First-principles data

- amorphous ternary oxide containing indium and gallium in a mole ratio of 2 to 1, H atom (neighbours In at 1.82 Å (which has 6 O), In at 2.22 Å (5 O); nearest O at 2.64 and 2.72 Å) at an O vacancy holding one H (charge +1; as H on metal; the missing O was bonded to 2 In and 1 Ga; nearest metals In at 2.0 Å, In at 2.1 Å, Ga at 2.8 Å, In at 3.1 Å and Ga at 3.2 Å): r²SCAN (remark: such values missed their lab check, which had only other elements; a learned potential made the glass; includes a lasting rearrangement of the glass) nuclear quadrupole coupling constant C_Q of ²H 0.045 MHz, EFG asymmetry parameter η 0.39
- gas-phase dissociative ionization e⁻ + HtBu-amd → (CH3)2CNC(CH3)NHC(CH3)3 + CH3⁺ + 2 e⁻, parent molecule: N,N'-di-tert-butylacetamidine: ωB97M-V//ωB97X-D3(BJ) thermodynamic threshold energy at 0 K 12.89 eV
- Si–Ge bond oxidation in Si(GeH₃)₃-GeH₃ (SiGe model cluster) by aqueous HO₂⁻, explicit solvation by 3 extra waters, 1 molar etchant, oxidation in more than one elementary step: ωB97M-V/SMD//B3LYP-D4 (remark: this method missed its lab check; ωB97M-V's barriers for Ge and SiGe are far above those from measured etch rates) gas-phase electronic term ΔE‡_gas of the Gibbs energy of activation at 25 °C -65.4 kJ/mol, implicit solvation contribution to the free energy barrier at 25 °C 87.2 kJ/mol, vibrational zero-point term in the activation Gibbs energy at T = 25 °C -1.4 kJ/mol, thermal enthalpy contribution to ΔG‡ at 25 °C 4.6 kJ/mol, −TΔS‡ at 25 °C 46.1 kJ/mol
- a-InGaZnO (In:Ga:Zn = 2:1:2), O atom (bonded to 1 In, 1 Ga and 1 Zn; 2.68 Å from the defect) at an O vacancy holding one H (charge +1; as H on metal; the missing O was bonded to 3 In and 1 Zn; nearest metals Zn at 1.8 Å, In at 2.2 Å, In at 2.4 Å, In at 2.6 Å and In at 3.2 Å): HSE06 on r2SCAN geometries (remark: such values missed their lab check; a learned potential made the glass) electric quadrupole coupling constant C_Q of the O-17 nucleus 5.17 MHz
- gas-phase Nb(CH₃O)₅ + Si₂H₆ silylation product complex before separation into Nb(CH₃O)₄(SiH₃) and SiH₃OCH₃, singlet state: ωB97X-D3(BJ) Nb–O separation for the bond that undergoes scission in the reaction 2.19 Å, Mayer bond order of the Nb–O bond broken in the reaction 0.33, Si–Si distance (breaking bond) 3.55 Å, Mayer bond order of the breaking Si–Si bond 0.00, Nb-Si bond distance (bond that forms during the reaction) 2.67 Å, Mayer bond order of the Nb–Si bond formed in the reaction 0.93
- rock salt GaN with Zn on 8.33% of the cation sites and Hf on 8.33% of the cation sites, stress-free, one quasi-random Ga40Zn4Hf4N48 cell: PBEsol (remark: not checked against measurements) cell parameter a 4.266 Å
- an isolated pair of neutral Si and Ge atoms, lowest electronic state found, the interaction energy over the bare nuclei's repulsion: scalar-relativistic r2SCAN (remark: not checked against measurements) screening function Φ(R = 0.2 Å) 0.264, screening function Φ(R = 0.25 Å) 0.207, screening function Φ(R = 0.3 Å) 0.162, screening function Φ(R = 0.35 Å) 0.127, screening function Φ(R = 0.4 Å) 0.102, screening function Φ(R = 0.45 Å) 0.0830
- a-InGaZnO (In:Ga:Zn = 5:1:3), O atom (bonded to 1 In, 1 Ga and 1 Zn; to 2 In, 1 Ga and 1 Zn without the defect; 3.28 Å from the defect) at interstitial H (charge +1; as a hydroxyl; nearest metals Zn at 2.6 Å, In at 2.8 Å, Zn at 2.8 Å, In at 2.9 Å and Ga at 3.0 Å): r²SCAN (remark: not checked against measurements; a learned potential made the glass; includes a lasting rearrangement of the glass; without the cell's charged background, about 0.2 eV higher per unit of positive charge; with the core hole its sign may differ) O 1s BE shift (initial state only) vs. mean O BE of the defect-free film 0.16 eV, initial-state O 1s core-level binding energy shift relative to the same atom in the defect-free structure 0.14 eV